Computed values

clean W(110) surface after addition of 21.2 H/nm², recoil ejection of WH from the surface, kick along the outward normal to the entire WH group with the ligands it shares with neighbours, 10 W–W, 3 W–H and 1 H–W surface bonds, W 1.21 Å beneath the top atom, cell area 0.85 nm², 0 K | r2SCAN | mean d_W-W to the surface prior to the kick: 2.94 Å | mean length of its W–H bonds with the surface prior to the kick: 1.92 Å | length of the H-W bond anchoring it to the surface prior to recoil: 1.86 Å | r(W–H) within the group, before the kick: 1.92 Å | Q_Bader(group) before recoil: 0.23 e | atoms-in-molecules (AIM) charge on the kicked W before the impulse: 0.56 e